r2SCAN meta-GGA predicts that cubic BaO3Ta (#221) has an average QTAIM charge of Ba of 1.55 e, an average QTAIM charge of Ta of 2.59 e and an average QTAIM charge of O of -1.38 e.
r2SCAN meta-GGA predicts that Y2NiPdAl4 (Amm2) has an electron occupation of the 3p subshell per aluminum atom of 2.3 and an Al 3p-band center vs. EF (occupied states) of -2.79 eV.